First-principles data

Crystal	Space group	Theory	Result
ordered UGa1.5Al0.5	P63/mmc	DFT-r2SCAN	unscreened plasma energy of free electrons 2.36 eV; least unscreened plasma energy over polarisations 2.27 eV; lowest plasmon 14.83 eV; sunlight absorbed by an opaque piece 40 %; daylight through a 10 nm film 15 %; width of hyperbolic range 0.00 eV
Mg2ZrIn5	I4/mmm	DFT-r2SCAN	unscreened plasma energy of free electrons 6.35 eV; least unscreened plasma energy over polarisations 5.91 eV; lowest plasmon 11.94 eV; plasmonic quality −ε1/ε2 at 633 nm 0.43; sunlight absorbed by an opaque piece 26 %; daylight through a 10 nm film 15 %
Ba2AuZn2	C2/m	DFT-r2SCAN	unscreened plasma energy of free electrons 2.86 eV; least unscreened plasma energy over polarisations 2.26 eV; lowest plasmon 7.55 eV; plasmonic quality −ε1/ε2 at 633 nm 1.0; sunlight absorbed by an opaque piece 36 %; daylight through a 10 nm film 46 %
Hf6RuGa2	P-62m	DFT-r2SCAN	unscreened plasma energy of free electrons 3.68 eV; least unscreened plasma energy over polarisations 2.60 eV; lowest plasmon 18.28 eV; sunlight absorbed by an opaque piece 44 %; daylight through a 10 nm film 27 %; width of hyperbolic range 0.00 eV
La2MgCu4Al3	P-4m2	DFT-r2SCAN	unscreened plasma energy of free electrons 3.93 eV; least unscreened plasma energy over polarisations 3.23 eV; lowest plasmon 12.72 eV; plasmonic quality −ε1/ε2 at 633 nm 0.46; sunlight absorbed by an opaque piece 36 %; daylight through a 10 nm film 32 %
Y3Rh7Zn2	R-3m	DFT-r2SCAN	unscreened plasma energy of free electrons 2.30 eV; least unscreened plasma energy over polarisations 1.97 eV; lowest plasmon 10.63 eV; plasmonic quality −ε1/ε2 at 633 nm 0.31; sunlight absorbed by an opaque piece 34 %; daylight through a 10 nm film 19 %
antiperovskite Ce3AlN	Pm-3m	DFT-r2SCAN	unscreened plasma energy of free electrons 2.54 eV; lowest plasmon 12.24 eV; plasmonic quality −ε1/ε2 at 633 nm 0.32; sunlight absorbed by an opaque piece 43 %; daylight through a 10 nm film 32 %; mean interband ε2 from 800 to 2500 nm 39
Zr5Sb	C2/m	DFT-r2SCAN	unscreened plasma energy of free electrons 3.08 eV; least unscreened plasma energy over polarisations 2.81 eV; lowest plasmon 16.74 eV; plasmonic quality −ε1/ε2 at 633 nm 0.15; sunlight absorbed by an opaque piece 40 %; daylight through a 10 nm film 24 %
Sr3Rh4Sn13	Pm-3n	DFT-r2SCAN	unscreened plasma energy of free electrons 2.39 eV; lowest plasmon 13.92 eV; sunlight absorbed by an opaque piece 41 %; daylight through a 10 nm film 19 %; mean interband ε2 from 800 to 2500 nm 41
SrPd2Ge2	I4/mmm	DFT-r2SCAN	unscreened plasma energy of free electrons 5.45 eV; least unscreened plasma energy over polarisations 5.36 eV; lowest plasmon 14.12 eV; plasmonic quality −ε1/ε2 at 633 nm 0.40; sunlight absorbed by an opaque piece 40 %; daylight through a 10 nm film 50 %
Co3CdN	Pm-3m	DFT-r2SCAN	unscreened plasma energy of free electrons 3.39 eV; lowest plasmon 11.48 eV; plasmonic quality −ε1/ε2 at 633 nm 0.04; sunlight absorbed by an opaque piece 51 %; daylight through a 10 nm film 34 %; mean interband ε2 from 800 to 2500 nm 21
MgPd4Ag	C2/m	DFT-r2SCAN	unscreened plasma energy of free electrons 4.90 eV; least unscreened plasma energy over polarisations 4.27 eV; plasmonic quality −ε1/ε2 at 633 nm 0.27; sunlight absorbed by an opaque piece 37 %; daylight through a 10 nm film 27 %; width of hyperbolic range 0.00 eV
AgAuIn4	P4/mmm	DFT-r2SCAN	unscreened plasma energy of free electrons 7.50 eV; least unscreened plasma energy over polarisations 7.42 eV; lowest plasmon 9.93 eV; plasmonic quality −ε1/ε2 at 633 nm 0.66; sunlight absorbed by an opaque piece 21 %; daylight through a 10 nm film 13 %
MnPd7P2	I4/mmm	DFT-r2SCAN	unscreened plasma energy of free electrons 4.57 eV; plasmonic quality −ε1/ε2 at 633 nm 0.10; sunlight absorbed by an opaque piece 42 %; daylight through a 10 nm film 25 %; width of hyperbolic range 0.00 eV; mean interband ε2 from 800 to 2500 nm 29
NbVCP	P-6m2	DFT-r2SCAN	unscreened plasma energy of free electrons 4.10 eV; least unscreened plasma energy over polarisations 4.04 eV; lowest plasmon 22.37 eV; sunlight absorbed by an opaque piece 44 %; daylight through a 10 nm film 24 %; width of hyperbolic range 0.00 eV
AuInSn	F-43m	DFT-r2SCAN	unscreened plasma energy of free electrons 6.71 eV; lowest plasmon 12.64 eV; plasmonic quality −ε1/ε2 at 633 nm 0.53; sunlight absorbed by an opaque piece 28 %; daylight through a 10 nm film 14 %; mean interband ε2 from 800 to 2500 nm 34
ordered YGe0.5Si0.5	Amm2	DFT-r2SCAN	unscreened plasma energy of free electrons 3.78 eV; least unscreened plasma energy over polarisations 1.94 eV; lowest plasmon 15.03 eV; sunlight absorbed by an opaque piece 52 %; daylight through a 10 nm film 33 %; width of hyperbolic range 0.47 eV
ordered ScPtIn1.5Al0.5	Cm	DFT-r2SCAN	unscreened plasma energy of free electrons 3.76 eV; least unscreened plasma energy over polarisations 3.16 eV; lowest plasmon 13.11 eV; plasmonic quality −ε1/ε2 at 633 nm 0.06; sunlight absorbed by an opaque piece 44 %; daylight through a 10 nm film 25 %
YRhIn4	Cmcm	DFT-r2SCAN	unscreened plasma energy of free electrons 4.51 eV; least unscreened plasma energy over polarisations 3.49 eV; lowest plasmon 12.26 eV; plasmonic quality −ε1/ε2 at 633 nm 0.11; sunlight absorbed by an opaque piece 38 %; daylight through a 10 nm film 20 %
Ba2Zn15Al2	R-3m	DFT-r2SCAN	unscreened plasma energy of free electrons 3.52 eV; least unscreened plasma energy over polarisations 3.30 eV; lowest plasmon 11.62 eV; plasmonic quality −ε1/ε2 at 633 nm 0.44; sunlight absorbed by an opaque piece 28 %; daylight through a 10 nm film 11 %
Sr2Ag5Zn4	Fmmm	DFT-r2SCAN	unscreened plasma energy of free electrons 4.74 eV; least unscreened plasma energy over polarisations 4.26 eV; lowest plasmon 8.65 eV; plasmonic quality −ε1/ε2 at 633 nm 1.6; sunlight absorbed by an opaque piece 24 %; daylight through a 10 nm film 41 %
Ti8PtAg3	P4/mmm	DFT-r2SCAN	unscreened plasma energy of free electrons 3.43 eV; least unscreened plasma energy over polarisations 2.78 eV; lowest plasmon 11.17 eV; plasmonic quality −ε1/ε2 at 633 nm 0.05; sunlight absorbed by an opaque piece 40 %; daylight through a 10 nm film 16 %
Mg15Zn	P-6m2	DFT-r2SCAN	unscreened plasma energy of free electrons 6.28 eV; lowest plasmon 10.96 eV; plasmonic quality −ε1/ε2 at 633 nm 3.5; sunlight absorbed by an opaque piece 11 %; daylight through a 10 nm film 23 %; width of hyperbolic range 0.00 eV
Sr2PdZn3Ga4	P-4m2	DFT-r2SCAN	unscreened plasma energy of free electrons 5.45 eV; least unscreened plasma energy over polarisations 4.02 eV; lowest plasmon 12.25 eV; plasmonic quality −ε1/ε2 at 633 nm 0.95; sunlight absorbed by an opaque piece 32 %; daylight through a 10 nm film 34 %